Simulation summary

crystal & space group & theory & upper limit of the phonon spectrum [cm-1] & ω_LO,max at Γ [cm-1] & phonon band center [cm-1] & T_D derived from the average phonon frequency [K] & largest frequency gap in the phonon band structure [cm-1] & vibrational zero-point energy [meV atom⁻¹] \\
\hline
CsDyZnTe₃ & Cmcm & r²SCAN+rVV10 & 197 & 197 & 96 & 184 & 0 & 17.8 \\